compound & space group & case & method & remark & result & experiment \\
\hline
SnSi$_5$C$_6$ & Cm, monoclinic & $\mathrm{B_{C}}$ defect (site 4 of 6), 1 in 12 & PET-OMat-S+D3(BJ) (machine-learned potential) & - & substitution energy 1.54 eV & - \\
WTiO$_4$ & Imm2, orthorhombic & (100) slab, 6.0 Å film & r²SCAN & doubtful: it includes the strain energy of another functional's geometry & surface energy 0.61 J/m² & - \\
In$_2$GaAlO$_6$ & P-6m2, hexagonal & $\mathrm{Ga_{In}}^{0}$ defect, 30-atom cell, from the pure elements & PBEsol+D3(BJ) & doubtful: it includes the strain energy of another functional's geometry & formation energy -0.41 eV & - \\
SeO2 & Pmc21 & P substituting for O (site 1 of 3), 1 in 16 & HSE06@PBE & doubtful & theoretical widest gap near the Fermi level 1.514 eV & - \\
Ga2Se3 & R-3c & - & PET-OMAD-S (machine-learned potential) & - & formation energy -0.40 eV per atom & Ga2Se3 (cubic, F-43m): formation enthalpy -408.8 kJ/mol (298 K) \\
Al$_4$ZrTiO$_{10}$ & Amm2, orthorhombic & - & PBEsol & doubtful: the cell and its end members may not have kept one structure & energy of mixing from Al2TiO5 and Al2ZrO5 in the Cmcm structure 3.293 meV/atom & - \\
WMo$_3$N$_4$ & P-3m1, trigonal & $\mathrm{Ti_{W}}$ defect, 1 in 4 & PBEsol & - & substitution energy -3.20 eV & - \\
rhombohedral MoS$_2$ & - & - & HSE06@PBE & - & theoretical band gap 1.23 eV & - \\
GaAl$_4$Sb$_5$ & Imm2, orthorhombic & (100) slab, 8.7 Å film & vdW-DF2 & - & ionization energy 4.84 eV & - \\
ScBiGa2O6 & R3 & - & PBEsol & - & elastic Debye temperature 448.3 K & - \\
InGaSe$_2$ & P3m1, trigonal & - & PBE+D3(BJ) & - & lattice constant a 3.893 Å; lattice constant c 16.25 Å; density 5.333 g/cm³; mean distance to the nearest neighbour 2.570 Å; mean spacing of the layers 8.125 Å & - \\
CdI2-type HfS$_2$ & - & ultrathin sheet, 2 layers & MS2 & - & electron affinity 5.22 eV & - \\